silicon vacancy (V_Si) near the interface of SiO$_2$ with (110)-oriented Si$_{0.75}$Ge$_{0.25}$ coherently strained to silicon, 8.7 Å into the Si0.75Ge0.25 from interface 1, at a site bonded to 4 Si, Fermi level at the VBM of Si0.75Ge0.25, against Si | HISS (remark: one site in one model; a nearby site is lower; a lower state of another sort isn't counted; not converged with the cell's size; not checked against measurements) | defect formation energy in charge state +1 4.55 eV